First-principles data

Task: estimate the HSE06 ΔSCF on r2SCAN geometries result for a Ga atom (with a share of the trapped electrons; neighbours O at 1.92, 1.93, 1.93 and 1.98 Å; nearest metal Ga at 2.78 Å; 1.87 Å from the defect) at an O vacancy (charge 0; the missing O was bonded to 1 In, 1 Ga and 2 Zn; nearest metals Zn at 1.8 Å, Ga at 1.9 Å, In at 2.0 Å, Zn at 2.5 Å and Zn at 3.7 Å) in InGaZnO4 (amorphous, quench rate = 270 K/ps) (remark: not checked against measurements; a learned potential made the glass).
Answer: ΔBE(Ga 2p) relative to the Ga mean in the defect-free film -0.43 eV